Computed values

[MACE-MPA-0+D3(BJ) (machine-learned potential)] W2S3Se (P-3m1): average volume per atom = 18.4 Å³/atom
[PET-OMAD-S (machine-learned potential)] TaSbO5 (Cmmm): average volume per atom = 18.6 Å³/atom